Simulation summary

Q: What does DFT (PBEsol) give for the (100) surface of LaRh2InSb (I4mm) (4.4 Å film)?
A: The density of states within about 0.2 eV of the Fermi energy is 0.547 states/eV per atom.

Task: estimate the DFT (r2SCAN) result for the (0001) surface of C40 NbSi2 (P6422) (4.4 Å film).
Answer: density of states within about 0.2 eV of the Fermi energy 0.552 states/eV per atom

Task: estimate the DFT (PBEsol) result for the PdNi (10-10) surface (R-3m) (6.1 Å film).
Answer: density of states within about 0.2 eV of the Fermi energy 1.606 states/eV per atom, spin polarisation near the Fermi level -76.24 % and largest local magnetic moment (spin contribution) 0.928 Bohr magnetons

Task: estimate the DFT (PBE) result for Co2CSe (Pmn21).
Answer: density of states within about 0.2 eV of the Fermi energy 0.684 states/eV per atom

Q: What does DFT (r2SCAN) give for C49-titanium disilicide?
A: The density of states within about 0.2 eV of the Fermi energy is 0.242 states/eV per atom.

Task: estimate the DFT (LDA) result for the (11-20) surface of SnGe (P63/mmc) (6.2 Å film).
Answer: density of states within about 0.2 eV of the Fermi energy 0.651 states/eV per atom

Q: What does BLYP give for Ru2Cu3Al5 (C2/m)?
A: The density of states within about 0.2 eV of the Fermi energy is 0.369 states/eV per atom.

Q: What does DFT (PBE) give for the δ-tungsten mononitride (11-20) surface (P-6m2) (14.4 Å film)?
A: The density of states within about 0.2 eV of the Fermi energy is 0.526 states/eV per atom.